Computed values

When monoclinic ZnC<sub>4</sub>O<sub>4</sub>·2H<sub>2</sub>O in C2/c is calculated with DFT-r2SCAN, the vibrational frequency with the highest IR intensity is 3528 cm⁻¹, the absolute infrared intensity of the most intense band is 2409 km/mol, the total infrared absorption intensity is 11729 km/mol and the maximum polar LO phonon wavenumber is 3564 cm⁻¹.
When orthorhombic Mg<sub>2</sub>WO<sub>5</sub> in Cmcm is calculated with DFT-r2SCAN, the vibrational frequency with the highest IR intensity is 470 cm⁻¹, the absolute infrared intensity of the most intense band is 2114 km/mol, the total infrared absorption intensity is 8842 km/mol and the maximum polar LO phonon wavenumber is 916 cm⁻¹.
We ran r2SCAN+rVV10 and r2SCAN on tetragonal Ga<sub>2</sub>TeSe<sub>2</sub> in I4<sub>1</sub>md and found that its vibrational frequency with the highest IR intensity is 201 cm⁻¹, its absolute infrared intensity of the most intense band is 463 km/mol, its total infrared absorption intensity is 808 km/mol and its maximum polar LO phonon wavenumber is 295 cm⁻¹.
We ran r2SCAN and HSE06 on monoclinic gadolinium digermanate (Gd<sub>2</sub>Ge<sub>2</sub>O<sub>7</sub>) in C2/m and found that its vibrational frequency with the highest IR intensity is 714 cm⁻¹, its absolute infrared intensity of the most intense band is 1708 km/mol, its total infrared absorption intensity is 8224 km/mol and its maximum polar LO phonon wavenumber is 989 cm⁻¹.
When monoclinic Ba<sub>2</sub>FeScO<sub>5</sub> in P2<sub>1</sub>/m is calculated with r2SCAN+U and HSE06, the vibrational frequency with the highest IR intensity is 530 cm⁻¹, the absolute infrared intensity of the most intense band is 1182 km/mol, the total infrared absorption intensity is 8196 km/mol and the maximum polar LO phonon wavenumber is 737 cm⁻¹.
We ran r2SCAN+U and HSE06 on triclinic MgV<sub>4</sub>O<sub>10</sub> in P-1 and found that its vibrational frequency with the highest IR intensity is 645 cm⁻¹, its absolute infrared intensity of the most intense band is 3143 km/mol, its total infrared absorption intensity is 14259 km/mol and its maximum polar LO phonon wavenumber is 1047 cm⁻¹.
When triclinic La<sub>3</sub>Mo<sub>2</sub>O<sub>10</sub> in P1 is calculated with r2SCAN+U and HSE06, the vibrational frequency with the highest IR intensity is 649 cm⁻¹, the absolute infrared intensity of the most intense band is 1533 km/mol, the total infrared absorption intensity is 16924 km/mol and the maximum polar LO phonon wavenumber is 856 cm⁻¹.
When orthorhombic tetraindium triselenide (In<sub>4</sub>Se<sub>3</sub>) in Pnnm is calculated with r2SCAN+rVV10 and r2SCAN, the vibrational frequency with the highest IR intensity is 103 cm⁻¹, the absolute infrared intensity of the most intense band is 279 km/mol, the total infrared absorption intensity is 1852 km/mol and the maximum polar LO phonon wavenumber is 223 cm⁻¹.
When tetragonal MgBeTe<sub>2</sub> in P-4m2 is calculated with r2SCAN+rVV10 and r2SCAN, the vibrational frequency with the highest IR intensity is 367 cm⁻¹, the absolute infrared intensity of the most intense band is 929 km/mol, the total infrared absorption intensity is 1548 km/mol and the maximum polar LO phonon wavenumber is 468 cm⁻¹.
We ran r2SCAN+U and HSE06 on tetragonal SrLaCrO<sub>4</sub> in I4mm and found that its vibrational frequency with the highest IR intensity is 357 cm⁻¹, its absolute infrared intensity of the most intense band is 1729 km/mol, its total infrared absorption intensity is 6250 km/mol and its maximum polar LO phonon wavenumber is 744 cm⁻¹.
When orthorhombic BaLaAgTeSe<sub>2</sub> in Cmcm is calculated with r2SCAN+rVV10 and r2SCAN, the vibrational frequency with the highest IR intensity is 120 cm⁻¹, the absolute infrared intensity of the most intense band is 453 km/mol, the total infrared absorption intensity is 1120 km/mol and the maximum polar LO phonon wavenumber is 184 cm⁻¹.
When Cu5O2(AsO4)2 in P-1 is calculated with r2SCAN and HSE06, the vibrational frequency with the highest IR intensity is 739 cm⁻¹, the absolute infrared intensity of the most intense band is 1556 km/mol, the total infrared absorption intensity is 9573 km/mol and the maximum polar LO phonon wavenumber is 893 cm⁻¹.
We ran DFT-r2SCAN on orthorhombic BaBi(SeO<sub>3</sub>)<sub>2</sub>Cl in Cmc2<sub>1</sub> and found that its vibrational frequency with the highest IR intensity is 613 cm⁻¹, its absolute infrared intensity of the most intense band is 1237 km/mol, its total infrared absorption intensity is 6906 km/mol and its maximum polar LO phonon wavenumber is 826 cm⁻¹.
When cubic Mg<sub>3</sub>HgSe<sub>4</sub> in P-43m is calculated with r2SCAN+rVV10 and r2SCAN, the vibrational frequency with the highest IR intensity is 282 cm⁻¹, the absolute infrared intensity of the most intense band is 1699 km/mol, the total infrared absorption intensity is 2089 km/mol and the maximum polar LO phonon wavenumber is 329 cm⁻¹.
When YCuMgSe3 in P21/m is calculated with DFT-r2SCAN, the vibrational frequency with the highest IR intensity is 187 cm⁻¹, the absolute infrared intensity of the most intense band is 511 km/mol, the total infrared absorption intensity is 2014 km/mol and the maximum polar LO phonon wavenumber is 278 cm⁻¹.
When monoclinic sodium cobalt carbonophosphate (Na<sub>3</sub>Co(CO<sub>3</sub>)(PO<sub>4</sub>)) in P2<sub>1</sub> is calculated with r2SCAN+U and HSE06, the vibrational frequency with the highest IR intensity is 1538 cm⁻¹, the absolute infrared intensity of the most intense band is 1171 km/mol, the total infrared absorption intensity is 6986 km/mol and the maximum polar LO phonon wavenumber is 1594 cm⁻¹.
When monoclinic ytterbium orthotantalate (YbTaO<sub>4</sub>) in C2/c is calculated with r2SCAN and HSE06, the vibrational frequency with the highest IR intensity is 537 cm⁻¹, the absolute infrared intensity of the most intense band is 1323 km/mol, the total infrared absorption intensity is 5979 km/mol and the maximum polar LO phonon wavenumber is 836 cm⁻¹.
When monoclinic Ba<sub>3</sub>NF<sub>3</sub> in P2<sub>1</sub>/m is calculated with DFT-r2SCAN, the vibrational frequency with the highest IR intensity is 121 cm⁻¹, the absolute infrared intensity of the most intense band is 966 km/mol, the total infrared absorption intensity is 3579 km/mol and the maximum polar LO phonon wavenumber is 421 cm⁻¹.
We ran DFT-r2SCAN on orthorhombic MgCd<sub>2</sub>O<sub>3</sub> in Cmc2<sub>1</sub> and found that its vibrational frequency with the highest IR intensity is 335 cm⁻¹, its absolute infrared intensity of the most intense band is 605 km/mol, its total infrared absorption intensity is 3085 km/mol and its maximum polar LO phonon wavenumber is 601 cm⁻¹.
When NH3 in P213 is calculated with r2SCAN+rVV10 and r2SCAN, the vibrational frequency with the highest IR intensity is 3504 cm⁻¹, the absolute infrared intensity of the most intense band is 343 km/mol, the total infrared absorption intensity is 1089 km/mol and the maximum polar LO phonon wavenumber is 3519 cm⁻¹.
We ran r2SCAN+U and HSE06 on MnSc2VO6 in P1 and found that its vibrational frequency with the highest IR intensity is 321 cm⁻¹, its absolute infrared intensity of the most intense band is 1346 km/mol, its total infrared absorption intensity is 12140 km/mol and its maximum polar LO phonon wavenumber is 775 cm⁻¹.
We ran r2SCAN+U and HSE06 on hexagonal BaSr<sub>3</sub>Mn<sub>4</sub>O<sub>12</sub> in P-6m2 and found that its vibrational frequency with the highest IR intensity is 347 cm⁻¹, its absolute infrared intensity of the most intense band is 5942 km/mol, its total infrared absorption intensity is 23636 km/mol and its maximum polar LO phonon wavenumber is 798 cm⁻¹.
We ran DFT-r2SCAN on hexagonal Ba<sub>4</sub>Sb<sub>2</sub>O<sub>9</sub> in P6<sub>3</sub>/m and found that its vibrational frequency with the highest IR intensity is 642 cm⁻¹, its absolute infrared intensity of the most intense band is 2333 km/mol, its total infrared absorption intensity is 9331 km/mol and its maximum polar LO phonon wavenumber is 715 cm⁻¹.
We ran DFT-r2SCAN on monoclinic TbCOB (Ca<sub>4</sub>TbO(BO<sub>3</sub>)<sub>3</sub>) in Cm and found that its vibrational frequency with the highest IR intensity is 1257 cm⁻¹, its absolute infrared intensity of the most intense band is 3163 km/mol, its total infrared absorption intensity is 13321 km/mol and its maximum polar LO phonon wavenumber is 1363 cm⁻¹.